Simulation summary

Ta2TiN3 (I4/mmm, No. 139), (001)-oriented surface, film thickness 13.0 Å by vdW-DF-cx -> mean density of states in a window of roughly ±0.2 eV centred on E_F 0.430 states/eV per atom
MoS2, niobium at the molybdenum position (NbMo) in a sheet, site fraction 1/12 by hybrid DFT (HSE06) (remark: doubtful) -> total spin moment per cell 1 μ_B
HfO2 (Pca21), Nb substituting for Hf, 1 in 8 by PET-OMat-S (machine-learned potential) -> substitution energy 3.78 eV
InGaNAs (P3m1), (11-20) surface, 7.4 Å film by DFT-PBE -> VBM depth below vacuum 4.70 eV
HfSeS (Cm), sheet, 1 layer by PBE+D3(BJ) -> conduction band minimum below the vacuum level 5.03 eV
NiAs-type ZrTe, (11-20)-oriented surface, film thickness 5.5 Å by DFT (LDA) -> electron work function 3.74 eV
RuAsN (Pmn2_1, No. 31), (100)-oriented surface, film thickness 7.1 Å by MACE-MPA-0 (machine-learned potential) -> surface energy per unit area 0.58 J m-2
Pd (Fm-3m, No. 225) by DFT-PBEsol -> direction-averaged Drude plasma frequency 7.473 eV, (ρλ)_avg over directions 4.070 10⁻¹⁶ Ω m²; vs experiment: plasma energy 5.5 eV